First-principles data

triclinic In2AlGaB2N6 in P1; LDA; electron effective mass: 0.37 electron masses
Ga4Se3S in P63mc; revTPSS (remark: doubtful); electron effective mass: 0.16 electron masses
orthorhombic Mg3Cd2ZnO6 in Amm2; r²SCAN+rVV10; electron effective mass: 0.29 electron masses
rhombohedral YTlSTe in R3m; r²SCAN; electron effective mass: 1.04 electron masses
tetragonal SrGaTlS4 in P4/nbm; r²SCAN+D3(BJ)-ATM+SOC; electron effective mass: 0.34 electron masses
trigonal CsSrGaCl6 in P312; r²SCAN; electron effective mass: 0.93 electron masses
Li2BaSrSb2 in P-4m2; LDA; electron effective mass: 1.18 electron masses
triclinic MnSc2S2Se2 in P1; r²SCAN; electron effective mass: 2.30 electron masses
tetragonal Cs2ZnCl2Br2 in I4/mmm; r²SCAN; electron effective mass: 0.51 electron masses
monoclinic Cu2Al2SO3 in Pm; r²SCAN; electron effective mass: 0.54 electron masses
tetragonal RbAg2H2F in I4/mmm; HSE06 (remark: doubtful); electron effective mass: 0.53 electron masses
monoclinic BaSnS2 in Pm; PBEsol+D3; electron effective mass: 0.28 electron masses
tetragonal MgGeN2 in I-42d; r²SCAN; electron effective mass: 0.25 electron masses
Ba4N2HI in R-3m; PBEsol; electron effective mass: 0.71 electron masses
trigonal BaMg2S3 in P-3m1; HLE17; electron effective mass: 0.63 electron masses
trigonal YScCu2O4 in P-3m1; r²SCAN; electron effective mass: 0.94 electron masses
tetragonal K2BaS2 in I4/mmm; PBEsol; electron effective mass: 0.56 electron masses
orthorhombic Lu3ScS3O4 in Amm2; r²SCAN; electron effective mass: 0.31 electron masses
rhombohedral Pb3Hg2SSe4 in R3m; r²SCAN; electron effective mass: 0.10 electron masses
tetragonal Li2MgHgSb2 in P-4m2; r²SCAN (remark: doubtful); electron effective mass: 0.07 electron masses
InAlN2 in P3m1, +1.5% uniaxial strain along [0001], other dimensions held; PBEsol; electron effective mass: 0.13 electron masses
Ba3MgO4 in P63/mmc; AM05; electron effective mass: 0.25 electron masses
In2Ga5AlAs8 in P3m1; HSE06; electron effective mass: 0.06 electron masses
hexagonal KBeP in P63/mmc; TPSS; electron effective mass: 0.43 electron masses